Computed values

Crystal & Space group & System & Theory & Result \\
\hline
In$_{2}$AlGaN$_{4}$ & Pm, no. 6 & - & LDA & ρ 6.241 g cm⁻³; mean nearest-neighbour distance 1.951 angstrom; cell length a 5.315 angstrom; cell parameter along the b axis 3.293 angstrom; c-axis lattice parameter 5.813 angstrom; β angle of the conventional unit cell 90.23 ° \\
InSb$_{3}$Se$_{6}$ & Cm, no. 8 & $\mathrm{Vac_{Se}}^{0}$ (site 6 of 6), 30 atoms per supercell & PBE+D3(BJ) & average nearest-neighbor outward relaxation at the defect site -0.084 angstrom; maximum host-atom displacement 0.369 angstrom \\